{"formula": "Mg3V2O8", "sg": "Cmce", "xc": "HSE06", "formation enthalpy [eV/atom]": -2.68}